Calculated properties

Task: estimate the ωB97M(2)//PBE0-D3(BJ) result for the gas-phase reaction Ta(NMe2)5 → TaH(NMe2)4 + MeN=CH2 (remark: not checked against measurements).
Answer: ΔH(298 K) of reaction 161.5 kJ/mol